DFT results

According to HISS, V_O near the a-SiO₂/a-InGaZnO₄ interface, model 2 (1.8 Å into the amorphous SiO2 from interface 1, total charge 0, reaction: Si-Si + HF → Si-F + H-Si) (remark: one path at one site in one model; may include a change elsewhere in the stack; the reactants have a lower arrangement; not checked against measurements) has an energy of the initial state relative to the neutral site alone and HF in the gas of -0.18 eV.

At the DFT-HSE06 level, a regular Si-O bond near the interface of Si4O5N2 on Si(001) (0.7 Å into the Si from interface 1, total charge 0, reaction: Si-O + HF → Si-F + H-O) (remark: one path at one site in one model; not checked against measurements) shows an energy of the initial state relative to the neutral site alone and HF in the gas of 0.52 eV, an energy of the transition state relative to the neutral site alone and HF in the gas of 0.94 eV and an energy of the final state relative to the neutral site alone and HF in the gas of -0.58 eV.